Calculated properties

At the DFT-HSE06 level, a vacancy on an outer site of S in free-standing monolayer TiS3 (remark: such sites, shapes and spins missed their lab check) shows a net spin moment (charge 0) of 0.0 μB.

At the DFT-PBEsol level, wurtzite Al0.75Sc0.25N with oxygen substituted on 6.25% of anion sites and a compensating cation-vacancy concentration of 2.08% of cation sites (zero stress, one Al35Sc12N45O3 special quasirandom structure (SQS)) shows a longitudinal sound speed along c at open circuit of 9.01 km/s.

At the r2SCAN+rVV10 level, polar orthorhombic HfO2 (space group 29) with a cation-site Ce fraction of 12.5% ((111)-oriented film at 0% biaxial strain, single Hf28Ce4O64 special quasirandom structure) shows a volume per cation site of 34.18 Å³, a mean polar displacement of the anions from their fluorite sites of 0.267 Å and a mean in-plane stress (positive if tensile) of 0.4 GPa.

According to DFT-r2SCAN, interstitial molecular O2 in amorphous In-Ga-Zn-O with In:Ga:Zn of 2:3:1 (site bordering a void, geometry at charge 0: spin-triplet O2, both O atoms without metal bonds) (remark: a learned potential made the glass; not checked against measurements, and a related check on crystals missed; one site in one model; includes a lasting rearrangement of the glass) has a transition level below conduction band (0/-1) of 0.43 eV and a transition level below conduction band (-1/-2) of 0.44 eV.

At the detailed balance with unit sticking on optB88-vdW//rev-vdW-DF2 level, Ni/Si-terminated NiSi(111) with adsorbed CH3CH(CH3)NCHCHNC(CH2)CH3 (remark: the same calculation in rev-vdW-DF2 missed its lab check on binding energies) shows a log10 of the desorption rate constant in s⁻¹ (200 °C) of -23.5, a log10 of the desorption rate constant in s⁻¹ (300 °C) of -15.7 and a log10 of the desorption rate constant in s⁻¹ (400 °C) of -10.3.

According to ωB97M-V//ωB97X-D3(BJ), gaseous TiCp2 (name: bis(cyclopentadienyl)titanium) (remark: the singlet is spin-contaminated, so the true gap is probably about twice this) has an electronic energy of the singlet relative to the triplet of 0.27 eV.

According to DFT-PBEsol, the Al adatom on the CsCl-type ScAl(100) surface with Al termination (most stable bulk-truncated termination) (remark: the same calculation in r2SCAN missed its lab check on pure metals' adatoms) has a migration barrier of 0.25 eV and an activation energy of diffusion, formation plus migration (stoichiometric crystal at 300 °C) of 1.31 eV.

According to PBE0-D4//rev-vdW-DF2, solid Al(iPr-guan)2H (molecular crystal, SG P21/c, 4 f.u./primitive cell) (remark: the same calculation in rev-vdW-DF2 missed its lab check on differences between like compounds) has a static sublimation energy (no vibrations) of 110.0 kJ/mol, a sublimation enthalpy at 298 K (estimated as the static energy minus 2RT) of 105.1 kJ/mol and a D4 dispersion part of the static sublimation energy of 129.6 kJ/mol.

According to r2SCAN+rVV10, the reaction Ge2H5* → GeH2* + GeH3* (decomposition of an adsorbed fragment; the group's GeH3 moves to a surface Si atom that is two bonds from its site, and its Ge atom bonds to a surface Si atom that is three or more bonds from its site) at the two atoms of one dimer (Si-Ge2H5 and Si-H) on otherwise clean Si(001)-2×1 (2.36 nm² cell) (remark: other bonds change too; the surface rearranged as it relaxed) has a zero-point correction to the reaction energy of 0.01 eV.

According to HSE06 on r2SCAN geometries, a Ga atom (bonded to 5 O; to 4 O without the defect; 3.60 Å from the defect) at an O vacancy holding one H (charge +1; as H on metal; the missing O was bonded to 2 In and 1 Zn; nearest metals Zn at 2.1 Å, In at 2.1 Å, In at 2.1 Å, Ga at 3.0 Å and Zn at 3.5 Å) in a-InGaZnO4 model prepared by cooling at 3 K/ps (remark: such values missed their lab check; a learned potential made the glass) has a quadrupole coupling C_Q of ⁷¹Ga of 19.3 MHz.

According to transition-state theory on rev-vdW-DF2//r2SCAN+rVV10, the reaction H* + H* → H2(g) (recombinative desorption) at two neighbouring top atoms (Si-H and Ge-H) on H-terminated Si(111) (1.15 nm² slab cell) (remark: r2SCAN+rVV10 missed its lab check on barriers) has a log10 of the rate constant of crossing the barrier in s⁻¹ (400 °C) of 0.3, a log10 of the rate constant of crossing the barrier in s⁻¹ (600 °C) of 3.4, a log10 of the rate constant of crossing the barrier in s⁻¹ (800 °C) of 5.4 and a log10 of the rate constant of crossing the barrier in s⁻¹ (1000 °C) of 6.8.

At the ωB97M-V//PBE0-D3(BJ) in PySCF level, the gas-phase reaction SiH2Cl2 + HF → SiHFCl2 + H2 shows a reaction enthalpy at 298 K of -131.4 kJ/mol.